Simulation summary

crystal; space group; method; result
Rb3S2F; No. 167; r2SCAN+rVV10; "shear modulus 9 GPa; Young's modulus 24 GPa"
PtC; No. 2; r2SCAN+rVV10; formation energy 0.07 eV/atom
NbN2; No. 164; DFT (r2SCAN); magnetic moment 0.00 μB/atom
ordered Mg0.25Hg0.75O; No. 166; r2SCAN+rVV10; "density 9.70 g/cm³; energy above competing phases 161 meV/atom; cohesive energy 2.86 eV/atom"